Calculated properties

r2SCAN+rVV10 gives lithium borocarbide (LiBC) (space group P6₃/mmc) a density ρ of 2.18 g/cm^3, an E_compound − E_competing phases of -88 meV atom⁻¹ and a cohesive energy per atom of 5.66 eV per atom.
PBE predicts that SnCuCa (space group P6₃/mmc) has a density ρ of 5.39 g/cm^3, an E_compound − E_competing phases of 45 meV atom⁻¹, a cohesive energy per atom of 3.28 eV per atom and an electronic DOS g(EF) of 0.47 per eV per atom.